Calculated properties

We ran r²SCANh on SrNb6O16 (space group Cm) and found that its enthalpy of formation is -2.98 eV per atom.
We ran r²SCAN on GdSnTe (space group P4/nmm) (remark: the magnetic order is undecided) and found that its lowest energy among non-FM spin configurations, referenced to FM is -2.2 meV per magnetic atom.